## NaFeI₄ (I-4)
r2SCAN+U+rVV10 results
magnetic moment: 0.00 μB/atom

## K₂PoBr₆ (P2₁/c)
r2SCAN+rVV10 results
electron occupation of the 3p subshell per potassium atom: 6.0
K 3p-band center vs. VBM (occupied states): -11.96 eV
electron occupation of the 6p subshell per polonium atom: 2.7
electron occupation of the 4p subshell per bromine atom: 5.5
Br 4p-band center vs. VBM (occupied states): -1.20 eV

## SrMnAsF (P4/nmm)
r2SCAN results
B/G: 1.60
longitudinal wave velocity: 4.58 km/s
transverse acoustic velocity: 2.68 km/s
average speed of sound: 2.97 km/s
θD: 329 K
κ_min: 0.77 W/mK

## Ca₂PtBi (P4/mmm)
r2SCAN+rVV10 results
magnitude of the Bi quadrupole coupling constant: 581 MHz
highest pure quadrupole resonance frequency of bismuth: 96.8 MHz

## HfZrTiNiPd₃As₄ (Pm)
r2SCAN results
partial DOS of As 4p states at EF per eV and As atom: 0.062

## ordered NpBr₀.₅Cl₂.₅ (Pm)
r2SCAN+U results
Cl 3p-band center vs. VBM (occupied states): -3.14 eV

## NaHgAs (Fddd)
r2SCAN+rVV10 results
conduction-band density-of-states effective mass: 0.36 m_e
Nc at 300 K: 5.3e+18 per cm³
E_CB2 − E_CB1: 0.18 eV
hole effective mass: 0.70 m_e
hole DOS effective mass: 1.1 m_e
effective density of states in the valence band at 300 K: 2.9e+19 per cm³

## Hf2Pt2InBi (I-42d)
r2SCAN results
atomic volume: 22.0 Å3/atom